Calculated properties

Formula & System & Theory & Remark & Result \\
\hline
Si & O interstitial adjacent to an Au substitutional, charge -1, Cs symmetry, local vibrational mode: the 2nd highest of 2, mostly of atoms other than the defect's O & RPBE at r²SCAN's lattice & - & ω$_{harm}$ (64-site cell, 1 k-point) 577 cm-1 \\
amorphous SiO$_2$ surface model (OH coverage = 4.1 nm⁻²) & band of the O-H stretch of OH bonded to Si (2 modes per cell) at the reacting site before the step O-H* + Hf(NEtMe)4 → O-Hf(NEtMe)3* + HNEtMe, cell area 1.5 nm² & r²SCAN+rVV10 & such values missed their lab check in r2SCAN+rVV10; one small patch, and a learned potential made the glass & intensity-weighted centroid of the harmonic frequencies 3843 cm-1; anharmonic wavenumber ν̃_anh (Morse approximation) 3657 cm-1; harmonic frequency with H replaced by D 2799 cm-1 \\
β-Si3N4(0001) with 6.0 Si-H and 6.0 NH per nm² & band of the bend of NH bonded to two Si (mixed with the antisymmetric Si-N stretch of NH bonded to two Si; 9 modes per cell), cell area 1.5 nm² & r²SCAN+rVV10 & such values missed their lab check in r2SCAN+rVV10 & intensity-weighted centroid of the harmonic frequencies 1158 cm-1; harmonic frequency with H replaced by D 1020 cm-1 \\
4H-SiC(0001) with each surface Si atom singly terminated by hydrogen & band of the antisymmetric Si-C stretch of CH3 bonded to Si (mixed with the rock of CH3 bonded to Si; 2 modes per cell) at the reacting site after the step Si-H* + SiMe3(NMe2) → Si-SiMe3* + HNMe2, cell area 1.0 nm² & r²SCAN+rVV10 & the product may have lower forms & intensity-weighted centroid of the harmonic frequencies 681 cm-1 \\
hydroxylated ($\bar{1}$11) surface of monoclinic HfO$_2$ with 2.3 terminal OH/nm² and 2.3 bridging OH/nm² & band of the C-C stretch of CH bonded to two C (mixed with the bend of CH bonded to two C; skeletal bend at CH bonded to two C; the 3rd highest in wavenumber of 3 such; one mode per cell) at the reacting site after the step OH* + aniline → NHPh* + H2O, cell area 1.3 nm² & rev-vdW-DF2 & such values missed their lab check in r2SCAN+rVV10; the product may have lower forms & ν̃_harm 1023 cm-1 \\
Ge(001)-(2×1) slab with the remaining surface sites passivated by hydrogen & band of the umbrella of GeH3 bonded to Ge (one mode per cell) at the reacting site before the step GeH3* → GeH* + H2(g) (at the two atoms of one dimer (Ge-GeH3 and Ge-H)), cell area 2.6 nm² & r²SCAN+rVV10 & - & ν̃_harm 766 cm-1; harmonic frequency with H replaced by D 550 cm-1 \\
Si0.5Ge0.5(100), with OH on each dimer's Si and H on its Ge, on alternate sides of the row & band of the O-H stretch of OH bonded to Si (4 modes per cell), 1.2 nm² cell & rev-vdW-DF2 & one random arrangement of the alloy & intensity-weighted centroid of the harmonic frequencies 3666 cm-1 \\
hydroxylated α-Al$_2$O$_3$(0001) with a bridging OH density of 15.3 nm⁻² & band of the O-H stretch of weakly hydrogen-bonded OH bonded to two Al (the higher in wavenumber of 2 such; one mode per cell) at the reacting site after the step O-H* + SiMe2(NMe2)2 → O-SiMe2(NMe2)* + HNMe2, cell area 1.4 nm² & rev-vdW-DF2 & such values missed their lab check in r2SCAN+rVV10; the product may have lower forms & ν̃_harm 3755 cm-1 \\